Simulation summary

1. Al3As2Sb [Imm2]: N12 shear modulus (Hill average) 38.41 GPa, Young's modulus (Hill average) 96.79 GPa, Poisson's ratio (Hill average) 0.260, Vickers hardness (empirical estimate) 5.800 GPa, longitudinal speed of sound in a polycrystal 5.423 km/s
2. SrCo2In2 [I4/mmm]: PET-OMat-S (machine-learned potential) shear modulus (Hill average) 30.14 GPa, Young's modulus (Hill average) 77.47 GPa, elastic constant C11 102.6 GPa, elastic constant C12 33.41 GPa, elastic constant C13 37.97 GPa, elastic constant C33 118.9 GPa